Relaxed structures from a DFT study of a Si vacancy near the interface of ZrO2/SiO2 on Si(001)

They can include metastable forms and reference structures, such as a clean host or a free molecule. Learned potentials proposed many of the starting structures, and made any amorphous part.

A periodic cell (H4O130Si121Zr33, charge +2), relaxed in r2SCAN:
288
Lattice="10.8885 0 0 0 10.8885 0 1.0815 -0.3679 38.1182" pbc="T T T"
O 2.888 2.674 0.199
Si 4.063 3.804 0.297
O 8.352 8.05 0.269
Si 9.484 9.216 0.294
Si 1.614 1.682 0.418
Si 2.026 6.988 0.382
Si 4.133 9.33 0.436
Si 7.22 6.913 0.515
Si 7.537 1.744 0.568
Si 9.211 3.52 0.62
Si 2.85 -0.007 1.629
Si 0.271 8.086 1.57
Si 5.706 2.72 1.677
Si 3.048 5.402 1.742
Si 8.5 10.853 1.739
Si 8.329 5.316 1.821
Si 5.655 8.135 1.772
Si 0.123 2.698 1.875
Si 4.299 1.313 2.992
Si 9.81 6.723 3.015
Si 1.564 9.465 3.021
Si 1.586 4.087 3.088
Si 4.365 6.737 3.15
Si 7.059 9.508 3.07
Si 9.812 1.226 3.216
Si 6.962 4.027 3.192
Si 2.954 2.666 4.4
Si 2.941 8.119 4.42
Si 8.429 8.095 4.392
Si 5.653 10.844 4.411
Si 8.389 2.626 4.484
Si 0.233 5.411 4.463
Si 0.287 10.766 4.516
Si 5.673 5.396 4.552
Si 1.635 1.297 5.818
Si 7.004 1.282 5.815
Si 4.278 4.012 5.821
Si 9.773 4.01 5.823
Si 1.585 6.766 5.801
Si 7.083 6.761 5.827
Si 9.763 9.426 5.814
Si 4.313 9.473 5.801
Si 2.974 -0.058 7.201
Si 0.267 2.649 7.189
Si 5.653 2.65 7.163
Si 2.938 5.401 7.151
Si 8.402 5.361 7.193
Si 0.225 8.079 7.182
Si 5.691 8.108 7.175
Si 8.396 10.8 7.152
Si 9.753 1.274 8.515
Si 1.658 4.021 8.55
Si 7.001 3.996 8.534
Si 4.303 6.732 8.524
Si 9.772 6.705 8.549
Si 1.589 9.437 8.527
Si 7.059 9.456 8.542
Si 4.351 1.298 8.564
Si 5.726 -0.062 9.903
Si 8.351 2.611 9.872
Si 3.054 2.701 9.944
Si 5.607 5.331 9.902
Si 11.166 5.371 9.881
Si 2.973 8.107 9.902
Si 8.419 8.061 9.922
Si 11.086 10.764 9.868
Si 1.6 1.288 11.095
Si 9.732 3.984 11.165
Si 6.885 6.758 11.228
Si 4.351 9.496 11.239
Si 7.064 1.248 11.331
Si 1.615 6.738 11.263
Si 9.748 9.409 11.315
Si 4.421 4.01 11.481
Si 8.592 5.678 12.296
Si 11.063 2.522 12.436
Si 3.028 0.081 12.472
Si 2.859 5.359 12.708
Si 5.653 8.145 12.685
Si 11.186 8.107 12.651
Si 8.349 10.7 12.71
Si 5.911 2.622 12.866
Si 1.334 3.944 13.834
Si 1.678 9.625 13.799
Si 9.736 1.226 13.928
O 7.091 3.31 13.88
Si 9.733 6.776 13.992
Si 4.078 6.955 14.009
Si 4.306 1.333 14.052
Si 6.962 9.428 14.212
Si 8.443 2.951 14.819
Si 10.228 4.668 14.879
Si 0.53 0.183 15.235
Si 2.581 2.522 15.177
Si 3.232 8.815 15.337
Si 5.09 10.389 15.354
Si 8.207 7.797 15.487
Si 5.511 6.208 15.614
O 1.566 1.353 15.707
O 7.048 6.6 15.71
O 7.972 2.502 16.312
H 10.556 4.819 16.295
O 3.043 3.373 16.476
O 11.133 10.227 16.597
H 5.424 -0.123 16.756
O 2.419 8.64 16.761
O 4.929 5.654 16.961
O 8.82 8.056 16.974
Si 1.217 9.384 17.619
Si 7.785 2.852 17.907
O 6.394 3.707 17.873
Si 2.543 3.408 18.034
O 1.038 4.029 18.096
O 10.017 5.973 18.053
O 9.197 3.544 18.339
Si 5.232 4.736 18.299
Si 9.709 7.539 18.271
O 11.135 8.296 18.286
O 2.624 1.912 18.591
O 3.763 4.231 18.745
Si 10.467 4.535 18.678
O 1.926 10.299 18.724
O 7.431 1.597 18.845
O 5.889 5.666 19.416
Si 2.03 0.79 19.589
O 8.895 7.804 19.655
O 11.426 1.304 19.956
O 6.607 10.204 19.953
Si 7.476 0.685 20.209
O 10.673 4.726 20.242
O 9.067 0.379 20.414
O 2.93 0.602 20.897
Si 6.385 5.273 20.925
Si 10.332 1.088 21.111
O 7.829 4.599 21.087
Si 9.167 8.08 21.254
Zr 5.971 8.922 21.334
O 5.304 4.205 21.52
O 10.407 8.994 21.505
O 7.002 1.351 21.596
O 6.387 6.749 21.598
O 3.281 5.804 21.721
O 10.008 2.477 21.933
Zr 9.702 4.522 21.914
O 4.141 8.285 21.931
O 9.295 6.678 22.107
O 7.855 8.72 22.068
O 2.863 3.19 22.199
O 1.547 7.709 22.201
Si 3.901 4.411 22.268
O 10.933 0.304 22.398
Si 3.022 7.225 22.439
O 5.327 10.392 22.599
Zr 3.165 1.072 22.833
O 11.305 4.884 23.195
Zr 0.666 9.251 23.154
O 2.547 9.999 23.333
Zr 7.582 6.735 23.435
Zr 6.584 0.951 23.55
O 4.892 2.032 23.661
O 1.583 1.84 23.775
O 3.851 4.64 23.916
O 6.472 5.089 23.904
O 8.4 2.061 24.036
O 8.86 4.938 23.998
Zr 10.414 1.562 24.06
O 3.345 7.249 24.104
Zr 1.846 3.866 24.218
O 5.885 7.698 24.151
Zr 4.426 9.266 24.207
O 11.475 7.868 24.74
Zr 10.432 6.065 24.839
O 10.647 10.629 24.831
O 8.755 7.528 24.88
O 6.251 10.227 24.906
O 3.717 0.359 25.134
Zr 7.513 3.68 25.134
Zr 5.029 5.99 25.083
O 10.983 3.14 25.32
O 6.593 1.735 25.608
O 1.391 5.507 25.559
Zr 4.548 2.251 25.831
O 2.709 3.054 25.963
O 5.59 4.065 26.029
Zr 2.143 7.35 26.118
O 3.731 8.799 26.113
O 6.725 6.295 26.425
O 3.763 6.069 26.629
O 8.598 9.805 26.61
O 9.787 6.03 26.715
Zr 6.798 -0.195 26.822
Zr 8.3 7.634 26.897
Zr 10.518 10.44 26.905
O 1.478 0.821 26.982
O 8.004 3.776 27.036
O 1.292 9.154 26.991
Zr 3.036 10.498 27.018
O 9.929 1.497 27.111
Zr 0.938 2.772 27.232
O 4.73 0.896 27.442
O 6.484 8.86 27.67
Zr 6.508 4.937 28.022
O 9.98 7.994 28.136
O 1.872 6.881 28.179
O 7.281 1.149 28.289
O 10.4 3.953 28.326
O 2.265 3.777 28.433
Zr 8.905 2.5 28.54
O 4.918 3.664 28.562
Zr 3.357 5.495 28.629
O 8.028 6.217 28.687
Zr 9.967 5.901 28.892
O 5.213 6.409 28.982
O 2.825 9.684 28.989
O 10.63 10.373 29.017
Zr 0.852 8.548 29.124
Zr 5.619 1.879 29.351
O 0.873 1.909 29.516
Zr 5.789 8.354 29.535
O 7.31 3.477 29.557
O 5.419 10.515 29.82
O 3.722 1.516 30.018
O 11.053 6.996 30.279
Zr 2.343 2.978 30.352
O 9.237 1.864 30.452
O 2.868 5.13 30.519
O 7.401 8.226 30.549
Zr 3.597 10.367 30.677
Zr 10.894 0.509 30.76
O 9.563 4.66 30.928
O 0.986 9.402 31.042
O 4.444 8.494 31.078
O 5.863 2.492 31.42
Zr 7.933 3.252 31.576
O 1.959 0.907 31.784
O 1.068 3.7 31.863
Si 7.711 8.429 32.121
O 3.541 3.408 32.223
Si 10.592 4.523 32.156
O 7.082 4.952 32.261
Zr 11.176 7.92 32.324
O 2.429 7.237 32.448
O 9.178 7.89 32.406
O 9.883 0.07 32.465
O 7.442 9.976 32.495
Zr 2.539 5.2 32.641
Si 4.848 2.609 32.69
O 7.834 1.725 32.846
O 11.234 5.852 32.8
O 3.193 9.861 32.891
O 6.523 7.603 32.954
Si 8.411 0.247 33.109
O 4.263 1.139 33.087
Si 2.749 0.504 33.167
O 4.746 5.953 33.168
Zr 4.086 7.989 33.168
O 9.79 3.612 33.281
Si 6.392 5.954 33.288
O 5.452 3.313 34.04
O 11.213 8.72 34.157
O 1.927 0.796 34.496
O 2.421 5.196 34.614
O 8.279 0.052 34.736
O 7.204 5.834 34.706
Si 10.003 3.438 34.927
O 3.417 7.609 35.036
O 11.525 2.889 35.301
O 8.82 2.497 35.474
O 9.653 4.902 35.512
O 9.265 7.458 35.471
Si 1.97 1.954 35.632
O 3.504 2.533 35.551
Si 5.132 2.782 35.557
Si 2.442 6.441 35.638
Si 10.764 8.122 35.574
Si 7.834 1.23 35.741
O 6.222 1.561 35.719
Si 8.497 6.045 35.67
O 11.831 6.972 35.969
O 5.458 3.77 36.829
O 10.808 9.198 36.833
O 1.885 1.241 37.099
O 2.878 5.842 37.1
O 8.168 0.746 37.248
O 7.87 5.965 37.178
H 10.798 3.598 37.427
H 5.873 9.532 37.351
O 4.133 7.823 38.1

A periodic cell (H4O130Si121Zr33, charge +2), relaxed in r2SCAN:
288
Lattice="10.8885 0 0 0 10.8885 0 1.0815 -0.3679 38.1182" pbc="T T T"
O 2.841 2.746 0.202
Si 4.028 3.86 0.278
O 8.303 8.126 0.261
Si 9.452 9.274 0.267
Si 1.579 1.739 0.414
Si 1.997 7.044 0.371
Si 4.095 9.395 0.416
Si 7.19 6.971 0.496
Si 7.509 1.806 0.556
Si 9.178 3.589 0.602
Si 2.816 0.058 1.621
Si 0.233 8.149 1.557
Si 8.473 0.03 1.727
Si 5.667 2.782 1.662
Si 3.024 5.465 1.739
Si 8.299 5.383 1.812
Si 5.619 8.198 1.752
Si 0.085 2.768 1.863
Si 4.257 1.384 2.98
Si 9.77 6.8 3.003
Si 1.515 9.54 3.005
Si 7.018 9.581 3.048
Si 1.544 4.164 3.073
Si 4.324 6.817 3.14
Si 9.763 1.309 3.206
Si 6.906 4.11 3.17
Si 5.608 0.029 4.394
Si 2.909 2.743 4.384
Si 2.889 8.201 4.401
Si 8.385 8.171 4.376
Si 0.236 -0.042 4.503
Si 8.324 2.715 4.457
Si 0.197 5.497 4.454
Si 5.625 5.476 4.554
Si 1.588 1.379 5.8
Si 6.956 1.364 5.793
Si 4.225 4.084 5.811
Si 9.71 4.102 5.784
Si 7.044 6.845 5.819
Si 1.547 6.855 5.796
Si 4.262 9.549 5.778
Si 9.716 9.5 5.801
Si 8.343 -0.004 7.121
Si 5.604 2.725 7.149
Si 11.071 2.735 7.135
Si 2.886 5.481 7.149
Si 2.92 0.019 7.178
Si 8.38 5.462 7.187
Si 5.632 8.193 7.154
Si 11.074 8.174 7.181
Si 4.272 1.388 8.545
Si 9.693 1.364 8.481
Si 1.519 4.128 8.497
Si 6.967 4.085 8.494
Si 4.26 6.819 8.513
Si 1.537 9.542 8.534
Si 6.998 9.555 8.514
Si 9.723 6.836 8.567
Si 8.303 2.697 9.841
Si 2.877 2.774 9.842
Si 5.634 0.014 9.886
Si 11.019 0 9.865
Si 5.617 5.434 9.859
Si 11.099 5.497 9.918
Si 2.916 8.185 9.887
Si 8.359 8.22 9.908
Si 1.515 1.389 11.14
Si 9.694 4.03 11.165
Si 6.923 6.83 11.221
Si 4.323 9.519 11.241
Si 7.047 1.299 11.303
Si 4.25 4.123 11.266
Si 1.597 6.832 11.304
Si 9.679 9.579 11.328
Si 8.592 5.698 12.325
Si 2.931 0.07 12.43
Si 5.399 2.459 12.428
Si 11.019 2.677 12.514
Si 11.105 8.229 12.611
Si 2.994 5.516 12.703
Si 5.641 8.163 12.68
Si 8.296 -0.039 12.82
Si 1.495 4.079 13.765
Si 1.613 9.656 13.829
Si 4.233 1.275 14.037
Si 9.581 1.533 14.025
Si 9.71 6.887 13.98
Si 4.425 6.785 14.169
Si 6.946 9.403 14.235
O 7.244 4.407 14.877
Si 2.573 2.551 15.121
Si 10.922 5.265 15.122
Si 11.314 0.295 15.222
Si 8.475 3.323 15.279
Si 3.238 8.712 15.295
Si 5.059 10.348 15.323
Si 6.378 5.771 15.396
Si 8.025 7.615 15.512
O 1.495 1.45 15.659
O 9.765 4.234 15.7
H 0.812 5.924 16.189
O 3.096 3.354 16.415
O 7.983 2.43 16.525
O 11.086 10.291 16.566
H 5.349 -0.069 16.705
O 2.368 8.644 16.704
O 5.622 5.475 16.8
O 8.676 7.858 17.011
Si 1.172 9.405 17.555
Si 2.645 3.454 17.984
Si 7.878 2.726 18.132
O 1.112 4.03 18.065
O 10.044 5.889 18.057
Si 5.432 4.74 18.242
O 11.064 8.305 18.183
O 6.481 3.523 18.28
Si 9.685 7.454 18.259
O 9.299 3.43 18.518
O 3.873 4.378 18.541
O 2.734 1.983 18.623
O 1.906 10.343 18.636
Si 10.55 4.481 18.715
O 7.593 1.375 18.921
O 5.958 5.716 19.405
Si 2.083 0.811 19.538
O 8.952 7.717 19.691
O 0.593 1.33 19.929
O 6.713 10.044 20.005
Si 7.6 0.501 20.285
O 10.794 4.715 20.273
O 9.192 0.22 20.503
O 2.969 0.548 20.849
Si 6.434 5.224 20.893
Si 10.438 1.029 21.114
O 7.883 4.55 21.072
Si 9.215 8.003 21.287
Zr 6.012 8.805 21.378
O 5.344 4.155 21.475
O 7.109 1.206 21.644
O 6.427 6.667 21.636
O 10.435 8.936 21.563
O 3.302 5.729 21.735
O 10.057 2.404 21.941
Zr 9.757 4.464 21.902
O 4.165 8.205 21.936
O 9.354 6.6 22.137
O 7.903 8.62 22.117
O 2.914 3.116 22.173
O 1.575 7.636 22.227
Si 3.951 4.337 22.251
O 11.117 0.273 22.378
Si 3.051 7.149 22.454
O 5.364 10.308 22.62
Zr 3.2 1.002 22.792
O 11.347 4.811 23.205
Zr 0.718 9.196 23.172
O 2.608 9.934 23.337
Zr 7.627 6.654 23.453
Zr 6.63 0.858 23.576
O 4.93 1.944 23.646
O 1.664 1.793 23.807
O 3.91 4.552 23.907
O 6.512 5.008 23.923
Zr 10.477 1.517 24.041
O 8.904 4.868 24.008
O 8.454 1.988 24.061
O 3.379 7.174 24.12
O 5.917 7.627 24.148
Zr 1.898 3.812 24.224
Zr 4.461 9.2 24.225
Zr 10.473 6.007 24.842
O 11.513 7.814 24.761
O 10.675 10.582 24.818
O 8.793 7.47 24.889
O 6.286 10.151 24.934
Zr 7.559 3.608 25.141
Zr 5.062 5.92 25.087
O 3.757 0.292 25.158
O 11.025 3.077 25.321
O 6.626 1.671 25.614
O 1.427 5.448 25.567
Zr 4.574 2.194 25.806
O 2.749 3.013 25.985
O 5.628 4.001 26.05
Zr 2.176 7.296 26.133
O 3.758 8.74 26.133
O 6.749 6.255 26.429
O 3.799 6.008 26.639
O 8.629 9.763 26.617
O 9.823 5.981 26.719
Zr 6.833 -0.236 26.84
Zr 8.332 7.588 26.898
Zr 10.549 10.402 26.902
O 1.506 0.778 26.986
O 8.036 3.734 27.046
O 1.322 9.115 26.997
Zr 3.068 10.455 27.02
O 9.958 1.455 27.125
Zr 0.969 2.73 27.237
O 4.751 0.877 27.452
O 6.512 8.821 27.682
Zr 6.535 4.9 28.022
O 10.012 7.952 28.133
O 1.902 6.839 28.188
O 7.304 1.113 28.306
O 10.43 3.913 28.333
O 2.285 3.74 28.449
Zr 8.933 2.463 28.545
O 4.935 3.656 28.595
Zr 3.393 5.452 28.641
O 8.059 6.178 28.686
Zr 9.998 5.862 28.891
O 5.242 6.382 28.994
O 2.849 9.645 28.997
O 10.649 10.334 29.018
Zr 0.879 8.514 29.123
Zr 5.632 1.853 29.348
O 0.89 1.869 29.522
Zr 5.805 8.326 29.538
O 7.329 3.442 29.558
O 5.432 10.489 29.824
O 3.737 1.49 30.03
O 11.074 6.969 30.285
Zr 2.352 2.947 30.362
O 9.256 1.838 30.464
O 2.875 5.106 30.531
O 7.421 8.211 30.549
Zr 3.61 10.343 30.68
Zr 10.905 0.476 30.761
O 9.575 4.639 30.921
O 1.005 9.377 31.045
O 4.459 8.472 31.089
O 5.871 2.472 31.423
Zr 7.942 3.23 31.572
O 1.97 0.886 31.79
O 1.072 3.675 31.871
Si 7.723 8.409 32.123
O 3.542 3.385 32.232
Si 10.599 4.505 32.151
O 7.088 4.932 32.257
Zr 11.185 7.897 32.315
O 9.187 7.864 32.412
O 9.892 0.048 32.475
O 2.435 7.218 32.451
O 7.453 9.953 32.51
Zr 2.544 5.181 32.642
Si 4.855 2.591 32.688
O 7.84 1.706 32.85
O 11.242 5.831 32.802
O 6.529 7.583 32.948
O 3.206 9.845 32.901
Si 8.42 0.23 33.115
O 4.274 1.126 33.106
Si 2.759 0.488 33.173
O 4.749 5.934 33.171
Zr 4.096 7.972 33.162
O 9.783 3.607 33.276
Si 6.396 5.935 33.28
O 5.455 3.312 34.034
O 11.222 8.719 34.144
O 1.93 0.791 34.498
O 2.416 5.197 34.624
O 8.275 0.053 34.747
O 7.205 5.824 34.7
Si 9.994 3.443 34.919
O 3.421 7.61 35.038
O 11.515 2.891 35.292
O 3.496 2.539 35.549
O 8.808 2.509 35.473
Si 5.122 2.792 35.547
O 9.652 4.909 35.509
O 9.265 7.466 35.462
Si 1.961 1.96 35.62
Si 2.437 6.451 35.633
Si 10.762 8.135 35.558
Si 7.822 1.242 35.734
O 6.209 1.573 35.727
Si 8.497 6.053 35.657
O 11.829 6.992 35.977
O 5.439 3.798 36.811
O 10.792 9.228 36.807
O 1.861 1.266 37.097
O 2.868 5.867 37.107
O 7.863 5.993 37.168
O 8.15 0.775 37.251
H 5.829 9.598 37.329
H 10.772 3.67 37.413
O 4.089 7.89 38.089

A periodic cell (H4O130Si121Zr33, charge +1, net moment 1 μB), relaxed in r2SCAN:
288
Lattice="10.8885 0 0 0 10.8885 0 1.0815 -0.3679 38.1182" pbc="T T T"
O 2.84 2.716 0.171
O 8.296 8.106 0.231
Si 4.021 3.839 0.29
Si 9.444 9.257 0.281
Si 1.575 1.718 0.415
Si 1.983 7.023 0.385
Si 4.083 9.367 0.424
Si 7.182 6.956 0.499
Si 7.497 1.783 0.57
Si 9.166 3.561 0.61
Si 2.803 0.033 1.615
Si 0.221 8.125 1.553
Si 8.46 0.005 1.727
Si 5.656 2.759 1.659
Si 3.009 5.44 1.731
Si 8.287 5.366 1.8
Si 5.61 8.173 1.751
Si 0.08 2.74 1.859
Si 4.248 1.355 2.979
Si 9.76 6.772 3.004
Si 1.508 9.511 3.003
Si 1.536 4.134 3.076
Si 4.319 6.782 3.137
Si 7.009 9.552 3.053
Si 9.76 1.277 3.204
Si 6.908 4.085 3.162
Si 5.598 -0.001 4.389
Si 2.899 2.711 4.38
Si 8.321 2.686 4.447
Si 0.183 5.462 4.447
Si 8.377 8.143 4.375
Si 2.883 8.165 4.391
Si 5.622 5.443 4.541
Si 0.23 10.811 4.498
Si 1.577 1.344 5.796
Si 6.95 1.338 5.782
Si 4.225 4.052 5.802
Si 9.7 4.067 5.789
Si 1.537 6.819 5.785
Si 7.033 6.812 5.814
Si 4.254 9.514 5.772
Si 9.71 9.47 5.803
Si 8.333 -0.024 7.11
Si 5.596 2.69 7.142
Si 11.066 2.695 7.138
Si 2.885 5.447 7.128
Si 5.627 8.161 7.147
Si 2.908 -0.023 7.169
Si 8.36 5.426 7.184
Si 11.062 8.125 7.173
Si 4.272 1.336 8.533
Si 9.684 1.325 8.489
Si 6.946 4.048 8.499
Si 1.532 4.095 8.48
Si 4.253 6.782 8.502
Si 1.533 9.488 8.522
Si 7.005 9.522 8.499
Si 9.716 6.783 8.56
Si 2.876 2.717 9.826
Si 8.306 2.687 9.844
Si 11.005 -0.075 9.85
Si 5.628 -0.045 9.874
Si 5.59 5.402 9.867
Si 11.094 5.422 9.893
Si 2.916 8.142 9.888
Si 8.334 8.162 9.889
Si 1.505 1.322 11.102
Si 9.68 4.039 11.171
Si 6.927 6.794 11.198
Si 7.026 1.282 11.275
Si 4.202 4.094 11.281
Si 1.569 6.786 11.269
Si 4.325 9.471 11.261
Si 9.666 9.5 11.319
Si 2.923 0.039 12.425
Si 5.357 2.413 12.415
Si 8.45 5.575 12.414
Si 10.982 2.583 12.45
Si 11.102 8.152 12.62
Si 2.88 5.451 12.714
Si 5.653 8.094 12.69
Si 8.284 -0.071 12.76
Si 1.346 4.003 13.772
Si 1.617 9.598 13.817
Si 9.574 1.455 13.998
Si 9.707 6.805 13.961
Si 4.189 1.275 14.057
Si 4.366 6.699 14.128
Si 6.961 9.427 14.2
O 7.07 4.205 14.921
Si 10.469 4.893 15.039
Si 2.503 2.552 15.143
Si 0.435 0.226 15.226
Si 8.523 3.368 15.172
Si 3.258 8.649 15.263
Si 5.048 10.317 15.291
Si 6.11 5.493 15.39
Si 8.248 7.828 15.516
O 1.47 1.407 15.681
O 7.129 6.681 15.798
H 11.116 5.233 16.312
O 2.989 3.376 16.446
O 8.278 2.543 16.555
O 11.15 10.228 16.593
H 5.314 -0.12 16.687
O 5.295 5.169 16.744
O 2.43 8.591 16.702
O 8.911 8.099 16.994
Si 1.262 9.363 17.567
Si 2.609 3.419 18.029
Si 7.991 2.767 18.14
O 10.025 5.96 18.124
O 1.127 4.076 18.205
O 6.544 3.479 18.252
Si 5.389 4.603 18.252
Si 9.765 7.55 18.286
O 11.204 8.286 18.299
O 2.669 1.917 18.585
O 9.348 3.513 18.649
O 3.874 4.207 18.686
O 2.007 10.284 18.657
Si 10.577 4.586 18.81
O 7.726 1.387 18.9
O 5.946 5.653 19.347
Si 2.079 0.761 19.537
O 8.971 7.825 19.691
O 0.566 1.233 19.908
O 6.689 10.106 19.996
Si 7.598 0.548 20.28
O 10.822 4.863 20.362
O 9.158 0.208 20.609
O 2.963 0.571 20.866
Si 6.417 5.242 20.86
Si 10.439 1.022 21.131
O 7.866 4.578 21.087
Si 9.202 8.05 21.294
Zr 5.997 8.841 21.347
O 5.332 4.185 21.48
O 7.061 1.285 21.609
O 6.406 6.699 21.579
O 10.415 8.974 21.626
O 3.294 5.765 21.737
O 10.083 2.427 21.921
Zr 9.732 4.482 21.921
O 4.158 8.242 21.955
O 9.326 6.636 22.129
O 7.872 8.654 22.11
O 2.896 3.15 22.178
Si 3.936 4.369 22.248
O 1.568 7.67 22.243
O 11.148 0.306 22.402
Si 3.043 7.181 22.461
O 5.368 10.338 22.608
Zr 3.183 1.036 22.797
O 11.332 4.837 23.227
Zr 0.719 9.227 23.201
Zr 7.608 6.681 23.427
O 2.612 9.965 23.353
Zr 6.619 0.899 23.547
O 4.917 1.974 23.643
O 1.662 1.831 23.831
O 3.9 4.583 23.907
O 6.502 5.037 23.918
Zr 10.477 1.549 24.049
O 8.452 2.023 24.037
O 8.893 4.897 24.003
O 3.372 7.2 24.128
O 5.909 7.648 24.142
Zr 1.892 3.849 24.235
Zr 4.464 9.229 24.217
Zr 10.461 6.037 24.844
O 11.501 7.843 24.782
O 10.669 10.615 24.828
O 8.77 7.486 24.881
O 6.286 10.185 24.918
Zr 7.55 3.636 25.136
Zr 5.055 5.947 25.087
O 3.757 0.323 25.166
O 11.015 3.103 25.334
O 6.624 1.702 25.598
O 1.416 5.478 25.579
Zr 4.569 2.218 25.807
O 2.747 3.042 25.994
O 5.623 4.027 26.046
Zr 2.175 7.322 26.139
O 3.758 8.768 26.131
O 6.737 6.282 26.434
O 3.794 6.03 26.641
O 8.626 9.781 26.612
O 9.805 6.004 26.718
Zr 6.831 -0.21 26.825
Zr 8.323 7.609 26.893
Zr 10.545 10.42 26.91
O 1.504 0.799 26.987
O 8.03 3.757 27.041
O 1.323 9.138 27.004
Zr 3.068 10.478 27.026
O 9.953 1.473 27.13
Zr 0.966 2.749 27.245
O 4.755 0.9 27.452
O 6.502 8.853 27.676
Zr 6.529 4.921 28.02
O 10.009 7.974 28.13
O 1.908 6.867 28.195
O 7.3 1.136 28.296
O 10.422 3.937 28.332
Zr 8.928 2.486 28.546
O 2.278 3.764 28.452
O 4.93 3.676 28.589
Zr 3.391 5.472 28.645
O 8.05 6.202 28.686
Zr 9.987 5.884 28.893
O 5.238 6.404 28.992
O 2.847 9.67 29.004
O 10.644 10.354 29.021
Zr 0.875 8.533 29.13
Zr 5.63 1.872 29.348
O 0.884 1.89 29.518
Zr 5.798 8.349 29.535
O 7.323 3.461 29.556
O 5.435 10.516 29.829
O 3.732 1.511 30.02
O 11.069 6.983 30.281
Zr 2.347 2.966 30.363
O 9.252 1.857 30.46
O 2.878 5.12 30.531
O 7.413 8.225 30.544
Zr 3.614 10.366 30.686
Zr 10.901 0.495 30.764
O 9.567 4.659 30.919
O 0.989 9.393 31.049
O 4.457 8.492 31.085
O 5.862 2.495 31.419
Zr 7.935 3.248 31.575
O 1.964 0.901 31.783
O 1.063 3.692 31.865
Si 7.715 8.421 32.119
O 3.532 3.395 32.233
Si 10.589 4.521 32.151
O 7.077 4.95 32.247
Zr 11.178 7.914 32.328
O 2.428 7.231 32.446
O 9.179 7.875 32.402
O 9.883 0.065 32.469
O 7.447 9.965 32.499
Zr 2.536 5.194 32.648
Si 4.848 2.604 32.69
O 7.829 1.715 32.836
O 11.234 5.845 32.801
O 6.521 7.596 32.944
O 3.194 9.856 32.895
Si 8.41 0.243 33.112
O 4.268 1.13 33.083
Si 2.75 0.5 33.17
O 4.742 5.948 33.164
Zr 4.085 7.983 33.17
O 9.771 3.617 33.269
Si 6.388 5.947 33.278
O 5.447 3.318 34.035
O 11.204 8.734 34.147
O 1.919 0.798 34.49
O 2.414 5.205 34.618
O 8.265 0.061 34.738
O 7.199 5.831 34.692
Si 9.985 3.447 34.92
O 3.41 7.613 35.032
O 11.508 2.895 35.277
O 9.253 7.47 35.448
O 3.486 2.542 35.529
O 8.795 2.511 35.456
O 9.642 4.915 35.499
Si 1.953 1.962 35.623
Si 5.114 2.795 35.555
Si 2.427 6.453 35.641
Si 10.748 8.142 35.566
Si 7.813 1.243 35.739
O 6.2 1.571 35.713
Si 8.486 6.058 35.661
O 11.816 6.991 35.954
O 5.432 3.793 36.815
O 10.786 9.224 36.814
O 1.855 1.259 37.087
O 2.851 5.861 37.103
O 8.147 0.772 37.245
O 7.847 5.99 37.16
H 5.817 9.569 37.335
H 10.746 3.621 37.408
O 4.079 7.864 38.082
